At the GGA-PBEsol level, sulfur diffusion along the (10$\bar{1}$3)[1$\bar{2}$10] symmetric tilt grain boundary in hexagonal close-packed ruthenium (remark: the same calculation in r2SCAN missed its lab check) shows an E$_{m}$ of the substitutional S–Ru vacancy pair along [1$\bar{2}$10] of 1.69 eV, an E$_{m}$ of the substitutional S–Ru vacancy pair along [30$\bar{3}$$\bar{2}$] of 3.33 eV, a migration activation energy E$_{m}$ of interstitial(cy) S parallel to [1$\bar{2}$10] of 2.12 eV and a migration activation energy E$_{m}$ of interstitial(cy) S parallel to [30$\bar{3}$$\bar{2}$] of 3.67 eV.